DFT results

Within r²SCAN, Ca3Au2Ga4 (C2/m) is found to have a D(E_F) of 0.40 per eV per atom.

orthorhombic WMoB₂ (Amm2) was studied in r²SCAN, where its W 5d partial density of states at the Fermi level per eV per W atom equals 0.64, its Mo 4d partial density of states at the Fermi level per eV per Mo atom equals 0.74 and its B 2p partial density of states at the Fermi level per eV per B atom equals 0.092.

Fe2Co (Cmmm) was studied in r²SCAN, where its Fe 3d partial density of states at the Fermi level per eV per Fe atom equals 0.31 and its Co 3d partial density of states at the Fermi level per eV per Co atom equals 0.28.

Within r2SCAN+rVV10, monoclinic C₁₂H₁₂O₄ (P2₁) is found to have a formation enthalpy of -0.30 eV per atom.

monoclinic Na₃SmDy₂S₆ (C2/m) was studied in r²SCAN (remark: 4f levels left out), where its energy above hull (E_hull) equals 1 meV per atom and its mass per unit volume equals 4.44 g/cm^3.

Within r2SCAN with spin–orbit coupling, cubic Li₆O(AsO₄)Br (F4̄3m) is found to have a r2SCAN-calculated gap including spin-orbit effects of 4.55 eV.

Within r2SCAN+rVV10, cubic LaRh₄Bi₁₂ (Im3̄) is found to have an average net Bader charge per La atom of 1.45 e, an average net Bader charge per Rh atom of -0.60 e and an average net Bader charge per Bi atom of 0.08 e.

Within r²SCAN, Mg3Sc2TaN6 (C2/m) is found to have an absorption cross section per unit volume of a small sphere in water from 400 to 700 nm of 3.7 μm²/μm³ and an absorption cross section per unit volume of a small sphere in water from 700 to 1350 nm of 18 μm²/μm³.